{"formula": "monoclinic In5Sn", "sg": "C2/m, monoclinic", "xc": "r2SCAN", "calculated Eg [eV]": 0.00}
{"formula": "orthorhombic N3Sr3Ta", "sg": "Cmcm, orthorhombic", "case": "at the lattice parameters of Ca3TaN3", "xc": "r2SCAN", "⟨dNN⟩ [Å]": 2.170, "avg. 1NN shell distance (Sr site) [Å]": 2.558}
{"formula": "Li2Be2PAs", "sg": "P4mm", "xc": "PBEsol", "static k value": 15.1}
{"formula": "NaGaO2", "sg": "I-42d", "xc": "PET-OMat-S (machine-learned potential)", "min. optical phonon freq. at Γ (imag. as negative) [1/cm]": 135.6}
{"formula": "orthorhombic Be2S3TeZn2", "sg": "Amm2, orthorhombic", "case": "pressure: 4 GPa", "xc": "PBEsol", "remark": "without LO-TO splitting", "ω_max(Γ) [1/cm]": 585}
{"formula": "tetragonal AuCuGa4", "sg": "P4/mmm, tetragonal", "xc": "WC", "calculated Eg [eV]": 0.00}
{"formula": "rhombohedral Te2Zr", "sg": "R-3m, rhombohedral", "case": "[11-20] axis strained uniaxially by +1.2%", "xc": "vdW-DF3-opt2", "V/N [A^3/atom]": 31.2}
{"formula": "Sc6YBiO12", "sg": "R-3", "xc": "HSEsol", "remark": "doubtful", "electron band mass [m₀]": 1.96}
{"formula": "trigonal Ge2SbScSe5", "sg": "P3m1, trigonal", "xc": "optPBE-vdW", "DOS within ~0.2 eV of EF [states/eV per atom]": 0.185}
{"formula": "CaMg3SnN4", "sg": "Cm", "xc": "r2SCAN", "remark": "without LO-TO splitting", "ω_max(Γ) [1/cm]": 714}
{"formula": "CaMg2In2N4", "sg": "Cm", "xc": "LDA", "calculated minimum direct band gap [eV]": 0.661}
{"formula": "rhombohedral AsB2Na6P3", "sg": "R3, rhombohedral", "xc": "MACE-MPA-0 (machine-learned potential)", "formation energy per atom [eV per atom]": -0.32}
{"formula": "Ta2WCu", "sg": "Fm-3m", "xc": "r2SCAN+SOC", "calculated Eg [eV]": 0.00}
{"formula": "trigonal KP2RbZn2", "sg": "P-3m1, trigonal", "xc": "WC", "electron band mass [m₀]": 0.14}
{"formula": "In2GaAlAs4", "sg": "P3m1", "xc": "M06-SX", "calculated minimum direct band gap [eV]": 0.824}
{"formula": "tetragonal AgCdCuSiTe4", "sg": "I-4, tetragonal", "case": "-1% isotropic strain within the (110) plane", "xc": "PBEsol", "remark": "without LO-TO splitting", "ω_max(Γ) [1/cm]": 346}